PBEsol gives rhombohedral Bi2RuFeO6 in R3 a formation energy of -1.15 eV/atom.

PBEsol predicts that Sr2HfPbO6 in P4/m (remark: doubtful: it includes the strain energy of another functional's geometry) has a formation energy of -2.62 eV/atom.

PET-OMat-S (machine-learned potential) gives trigonal GaAl2N3 in P3m1 (P3m1 order with 33% unlike pairs) a formation energy of -1.14 eV/atom.

PET-OMAD-S (machine-learned potential) predicts that tetragonal LaMg4Si3 in P4/mmm has a formation energy of -0.31 eV/atom.

r2SCAN gives orthorhombic Co2PtO4 in Imma (remark: not the ground state) a formation energy of -0.94 eV/atom.

PBEsol gives Na2CoGeO4 in Pmn21 (spins ferromagnetic) a formation energy of -1.46 eV/atom.

PBEsol gives trigonal GaBiO4 in P3_121 (remark: doubtful: it includes the strain energy of another functional's geometry) a formation energy of -0.93 eV/atom.

PBEsol predicts that a sheet of SnZnPCl (remark: doubtful: it includes the strain energy of another functional's geometry) has a formation energy of -0.08 eV/atom.

SevenNet-l3i5 (machine-learned potential) predicts that tetragonal LaTiAl2O6 in P4/mmm has a formation energy of -2.78 eV/atom.

PBEsol gives CdMg4S5 in R3m a formation energy of -1.26 eV/atom.

PBE+D3(BJ) predicts that trigonal In4PSb3 in P3m1 has a formation energy of -0.04 eV/atom.

LAK gives AlB2-type MgB2 in P6/mmm a formation energy of -0.14 eV/atom. In the lab, it shows a formation enthalpy of -13.3 kcal/mol (298 K).